Computed values

Within DFT (r2SCAN), a suspended (110)-oriented film, 0.68 nm in thickness, of Ir (Fm-3m, cubic) (thickness: 5 atomic layers, top-side adsorbate: ordered Cl at 9.5 atoms/nm², temperature: 300 K, transport direction: [001]) (remark: not checked against measurements; magnetic here, unlike the bulk, perhaps spuriously; functionals differ widely on its moments; the adsorbed atoms are so close that they probably repel and overlap) is found to have a ballistic conductance per unit width of 8.87 G₀/nm, an area-normalized ballistic conductance of 1.01 ×10¹⁵ S/m², a per-area ballistic conductance ratio (G/A)/(G/A)_bulk of 0.499, a σ/σ_bulk (same constant τ) of 0.247, a G↑/(G↑ + G↓) in the ballistic limit (↑ = majority spin) of 53 % and a ballistic conductance ratio G/G_clean (same crystallographic direction) of 0.777. A suspended (001)-oriented film, 3.13 nm in thickness, of MoSi2 (I4/mmm, tetragonal) (24 atomic layers thick, terminated on each side by Si 1.29 Å above the next Mo plane before relaxation, current in the [010] direction at 300 K) was studied in DFT (r2SCAN) (remark: not checked against measurements), where its ballistic-limit G/W (chemical potential shift Δμ = -0.2 eV) equals 7.62 G₀/nm, its ballistic-limit G/W (chemical potential shift Δμ = -0.1 eV) equals 6.43 G₀/nm, its ballistic-limit G/W (chemical potential shift Δμ = +0.1 eV) equals 7.11 G₀/nm and its ballistic-limit G/W (chemical potential shift Δμ = +0.2 eV) equals 7.36 G₀/nm.